Compound  Space group  System  Theory  Ionization energy [eV]
monoclinic gallium diiodide  C2  (100) face, 16.5 Å thick  rMS-RPBEl  6.42